| Crystal | Case | Functional | Remark | Result |
|---|---|---|---|---|
| PCl3 adsorbed on Ru(0001), with a full layer of H in fcc hollows | coverage 0.99 per nm², intact | r2SCAN+rVV10 | not checked against measurements | adsorption energy (negative if bound) -0.80 eV |
| aqueous cleavage of the P-O bond of PO(OH)2-OSi(OH)3 (a cluster model of phosphosilicate glass) by F⁻ | microsolvated by 3 extra waters, 1 mol/L etchant, associative route | r2SCAN-D4/SMD//B3LYP-D4 | this method missed its lab check | Gibbs energy of the reactant complex relative to the separated reactants (25 °C) -44.7 kJ/mol; Gibbs energy of the first transition state relative to the separated reactants (P-F forms and H transfer, 25 °C) 65.1 kJ/mol; Gibbs energy of the intermediate relative to the separated reactants (adduct, 25 °C) 51.8 kJ/mol; Gibbs energy of the second transition state relative to the separated reactants (P-O breaks and H transfer, 25 °C) 65.3 kJ/mol; Gibbs energy of the product complex relative to the separated reactants (25 °C) -46.7 kJ/mol |